Formula; Symmetry; System; Functional; Result
Rb2 Se5; C2/m, monoclinic; (010) surface, film 21.2 angstroms in thickness; HSE12; EA 3.0 eV
Ba3 Bi2 Na3 Sb1; P31m, trigonal; substitutional Rb impurity at the Ba site, 1 out of 9; hybrid DFT (HSE06); "calculated largest E_g near the Fermi energy 1.132 eV; calculated E_LUMO − E_HOMO 0.000 eV"